* normal Si-Si bond near the interface between nitrided SiO2 and Si(001), 1.2 Å into the Si from interface 1, total charge 0, reaction: Si-Si + H2S → Si-SH + H-Si: HISS (remark: one path at one site in one model; not checked against measurements) IS energy referenced to the separated reactants, neutral site and gas-phase H2S 0.11 eV, relative energy of the transition state (zero: separated neutral site and H2S gas molecule) 2.27 eV, FS energy referenced to the separated reactants, neutral site and gas-phase H2S 1.12 eV